formula	space group	method	hole polaron effective mass [m₀]
AgScSnS4	#74	r2SCAN	0.89
La5Y3O12	#24	r2SCAN	6.2
BeCdSn2As4	#82	r2SCAN+rVV10 and r2SCAN	0.29
AlTaO4 (aluminium tantalate)	#30	r2SCAN	6.6
NaYS2 (sodium yttrium sulfide)	#166	r2SCAN	1.7
ZnSiAsP	I212121	r2SCAN	0.41
CuAu-ordered copper indium telluride	-	r2SCAN+rVV10 and r2SCAN	0.63
Ba2GeS4	#62	r2SCAN+rVV10 and r2SCAN	2.4